First-principles data

- Ta-Co-Al compound Ta₂Co₃Al₃ (P4mm): MACE-MPA-0 (machine-learned potential) formation enthalpy -0.3 eV per atom